Calculated properties

Q: What does HSE06 give for La2Ru3Pt (R-3m)?
A: The V/N is 19 A^3/atom.

Task: estimate the PET-MAD-S 1.6 (machine-learned potential) result for Hg4ZnSe2Te3 (No. 119).
Answer: lowest zone-center optical phonon frequency (negative if imaginary) 22.05 cm^-1

Task: estimate the PBEsol+D3 result for magnesium germanium nitride (No. 166).
Answer: bulk modulus 191 GPa

Task: estimate the r2SCAN result for Cu2Ru (No. 139).
Answer: ρ(300 K) 19 μΩ·cm